Simulation summary

* orthorhombic Sn2Cd2SSe2Te (Pmm2, #25): PBEsol N(E) within ~0.2 eV of E_F 0.213 states/eV per atom
* orthorhombic AlCoRu (Cmcm, #63), biaxially strained by +1.6% in the (001) plane: r2SCAN+rVV10 N(E) within ~0.2 eV of E_F 0.593 states/eV per atom, spin polarization ratio near the Fermi energy -42.62 %, largest single-site spin moment (m_max) 2.129 μ_B, E(ε) − E(0) 7.315 meV per atom, average in-plane normal stress (+ tensile, − compressive) 5.749 GPa
* hexagonal SnRhTi (P6_3/mmc, #194): r2SCAN+D3(BJ) N(E) within ~0.2 eV of E_F 0.633 states/eV per atom
* tetragonal NiAuP (P4/nmm, #129): vdW-DF3-opt1 N(E) within ~0.2 eV of E_F 0.667 states/eV per atom
* tetragonal VZrHf2N4 (P4mm, #99): r2SCAN (remark: not the ground state) N(E) within ~0.2 eV of E_F 0.293 states/eV per atom, spin polarization ratio near the Fermi energy 24.15 %
* orthorhombic InPdHf (Cmcm, #63): r2SCAN+D3(BJ)-ATM N(E) within ~0.2 eV of E_F 0.537 states/eV per atom
* rhombohedral Sn2NiBa (R-3m, #166), at the lattice parameters of BaPdSn2: LDA N(E) within ~0.2 eV of E_F 0.422 states/eV per atom, average band velocity magnitude at E_F 5.359 10⁵ m/s
* VZnGa2 (P4/mmm): LDA N(E) within ~0.2 eV of E_F 0.875 states/eV per atom, average band velocity magnitude at E_F 2.781 10⁵ m/s, spin polarization ratio near the Fermi energy 23.88 %, largest single-site spin moment (m_max) 0.276 μ_B
* cubic AgPd3 (Pm-3m, #221), -2.25% biaxial strain in (001), no Poisson relaxation: HSE06 N(E) within ~0.2 eV of E_F 0.709 states/eV per atom, E(ε) − E(0) 16.36 meV per atom, average in-plane normal stress (+ tensile, − compressive) -8.148 GPa
* cubic Cu4AuEr (F-43m, #216): LDA+U N(E) within ~0.2 eV of E_F 0.567 states/eV per atom, spin polarization ratio near the Fermi energy -6.18 %, largest single-site spin moment (m_max) 2.966 μ_B
* rhombohedral InZr2N (R3m, #160): PBEsol N(E) within ~0.2 eV of E_F 0.440 states/eV per atom, average band velocity magnitude at E_F 3.832 10⁵ m/s
* tetragonal IrRhBaSi2 (I-4m2, #119): LDA N(E) within ~0.2 eV of E_F 0.274 states/eV per atom
* rhombohedral YNiO3 (yttrium nickelate) (R-3c, #167), at the lattice parameters of LaNiO3: PBEsol+U N(E) within ~0.2 eV of E_F 0.136 states/eV per atom, spin polarization ratio near the Fermi energy 100 %, largest single-site spin moment (m_max) 1.208 μ_B; vs measured: unstrained YNiO3 (monoclinic perovskite, P21/c): ordered moment = 0.7 μB (for Ni, Ni4+ site of charge-disproportionated structure)
* rhombohedral Mo2ZrTi2 (R-3m, #166): PBEsol N(E) within ~0.2 eV of E_F 1.307 states/eV per atom, VRH shear modulus G 52.01 GPa, VRH Young's modulus 140.2 GPa, c11 226.2 GPa, c12 137.8 GPa, c13 100.5 GPa
* SnSTe (C2/m): rVV10 N(E) within ~0.2 eV of E_F 0.328 states/eV per atom
* monoclinic WTiVSi6 (P2, #3), at the lattice parameters of ZrTiWSi6: HSE06 N(E) within ~0.2 eV of E_F 0.311 states/eV per atom